Calculated properties

1. UO2Br2·3H2O in P2_1/c, No. 14: r2SCAN shifted to the HSE06 gap with spin–orbit coupling refractive index at long wavelengths 1.76, electronic permittivity 3.09, refractive index at 589 nm 1.82, birefringence at long wavelengths 0.024, birefringence at 589 nm 0.055, Abbe number 13
2. BaBOF3 in P21/c: r2SCAN mean Bader charge (Ba) 1.74 e, mean Bader charge (B) 2.48 e, mean Bader charge (O) -1.64 e, mean Bader charge (F) -0.86 e
3. C13H11AgClN3 in P-1: r2SCAN+rVV10 field gradient Vzz (Ag) -25.0 ×10²¹ V/m², field gradient's asymmetry (Ag) 0.29, field gradient Vzz (Cl) 8.97 ×10²¹ V/m², field gradient's asymmetry (Cl) 0.22, quadrupole coupling size (Cl) 17.7 MHz, highest NQR line (Cl) 8.93 MHz
4. InAu3Sr2 in Fmmm, No. 69: r2SCAN volume 26.6 Å³/atom
5. CdPtEu in Pnma, No. 62: r2SCAN shear modulus 28.1 GPa, Young's modulus 75.0 GPa, Poisson ratio 0.34, density 11 g/cm³, hydrostatic bulk modulus 76.2 GPa, universal anisotropy index 0.45
6. YAuS2 in R-3m: r2SCAN+rVV10 electron density of states mass 2.0 m_e, effective density of conduction states at 300 K 7.3e+19 per cm³, distance to the next conduction band 1.78 eV, hole mass 0.58 m_e, hole density of states mass 0.95 m_e, effective density of valence states at 300 K 2.3e+19 per cm³
7. Zn8Au2Mn in Immm, No. 71: r2SCAN mean Bader basin volume (Mn) 12.8 Å³, mean Bader basin volume (Au) 21.6 Å³, mean Bader basin volume (Zn) 13.8 Å³
8. Pt2NiLi in Cmmm, No. 65: r2SCAN states at Fermi level with spin-orbit coupling 0.57 per eV per atom, cohesive energy with spin-orbit coupling 4.48 eV/atom